Simulation summary

formula & space group & method & long-wavelength index of refraction & high-frequency dielectric constant & index of refraction n for 589 nm light & birefringence Δn at long wavelengths & birefringence Δn at 589 nm & photon energy at which the direct absorption coefficient reaches 1 μm⁻¹ [eV] \\
\hline
SrGeS2 & Pm & r²SCAN shifted to the HSE06 gap & 2.79 & 7.81 & 3.12 & 0.524 & 1.024 & 1.42 \\